Computed values

According to PET-OMat, Sc5Te4 in I4/m, #87 (temperature: 1600) has a thermal expansion anisotropy (α_max − α_min along the cell axes) from 300 K to 1600 K in MD with a universal potential of 3.5 ppm/K.
According to PET-MAD, MgTa2N4 in Cmcm (temperature: 1600) has a thermal expansion anisotropy (α_max − α_min along the cell axes) from 300 K to 1600 K in MD with a universal potential of 3.7 ppm/K.
At the PET-OMat level, farringtonite-type MgCo2(PO4)2 (temperature: 1600) shows a thermal expansion anisotropy (α_max − α_min along the cell axes) from 300 K to 1600 K in MD with a universal potential of 24.1 ppm/K.